DFT results

CsI2Cl (space group #166) by LDA => energy of mixing from CsCl3 and CsI3 in the R-3m structure 111.9 meV/atom